interstitial hydrogen near the interface between amorphous La2O3 and the underlying amorphous SiO2, site in a-La2O3 at 1.8 Å from interface no. 2, bound to 1 O in the +1 state and to 3 La in the -1 state | r2SCAN meta-GGA (remark: one site in one model; includes a wider rearrangement of the stack; the H stays a proton, with its electrons on the stack's own atoms; not converged with the cell's size; the same calculation in HSE06 missed its lab check) | effective correlation energy U_eff at charge state 0: -2.31 eV
amorphous In-Ga-Zn oxide (In:Ga:Zn = 5:1:6), nearest metal to an H on metal at an O vacancy holding one H (charge +1) | HSE06 on r2SCAN geometries (remark: such values missed their lab check, which had only other elements; a learned potential made the glass; some sites include a lasting rearrangement of the glass) | average absolute ¹¹⁵In quadrupole coupling constant C_Q over 7 sites occupied by In: 293 MHz | ¹¹⁵In nuclear quadrupole coupling constant C_Q (absolute value, minimum over 7 indium sites): 144 MHz | ¹¹⁵In quadrupole coupling e²qQ/h (C_Q), largest magnitude among 7 sites occupied by In: 454 MHz | ¹¹⁵In C_Q magnitude std. dev. (1σ, 7 In sites): 108 MHz
amorphous GaZnO_x (Ga/Zn = 5/1), Ga atom (bonded to 5 O; to 4 O without the defect; 3.70 Å from the defect) at an O vacancy (charge +2; the missing O was bonded to 2 Ga and 1 Zn; nearest metals Zn at 2.2 Å, Ga at 2.4 Å, Ga at 2.9 Å, Zn at 3.3 Å and Ga at 3.3 Å) | r2SCAN meta-GGA (remark: such values missed their lab check; a learned potential made the glass; includes a lasting rearrangement of the glass) | gallium-71 quadrupolar coupling C_Q: 11.5 MHz | quadrupolar asymmetry: 0.76
a free-standing (100) film of 6 cation layers cut from β (C2/m) Ga2O3, indexed on a 12.2 × 3.0 × 5.8 Å cell, 2×1 cell, bare, doped with 2 Mg for Ga and 1 O vacancy per 35 Å² cell, dopants in the second cation layer | PBEsol on r2SCAN+rVV10 geometries (remark: not checked against measurements) | solution energy (taking up rock-salt MgO and giving off β-Ga2O3): 0.784 eV per Mg | Δ(E_vac,near − E_vac,far) on doping (faces near to and far from the dopants): -0.42 eV